| Crystal | Symmetry | Case | Theory | Remark | Result |
|---|---|---|---|---|---|
| solid Cd(C17H29)2 (C17H29 has SMILES CC(C)(C)c1cc(C(C)(C)C)[c-](C(C)(C)C)c1) | - | P21/c molecular crystal with 2 formula units in the primitive unit cell | PBE0-D4//rev-vdW-DF2 | the same calculation in rev-vdW-DF2 missed its lab check on differences between like compounds | magnitude of the static lattice energy (vibrations neglected) 129.6 kJ/mol; enthalpy of sublimation at 298 K, estimated as the static sublimation energy minus 2RT 124.7 kJ/mol; DFT-D4 dispersion term in the electronic sublimation energy 159.4 kJ/mol |
| ordered inverse spinel zinc orthostannate | P4_122 | Sr substituting for Sn | DD-RSH-CAM | - | ZPL for capture of a valence-band hole (initial charge state -1) 2.45 eV; relaxation energy for hole capture in charge state -1 1.18 eV; ⟨ħω⟩ (h⁺ capture, initial q = -1) 46 meV; lower limit of the Huang-Rhys parameter for hole capture at q = -1 25.6; classical nonradiative hole-trapping barrier (defect charge -1 before capture) 0.35 eV; PL band maximum ħω_max for radiative capture of a VBM hole in charge state -1 1.28 eV |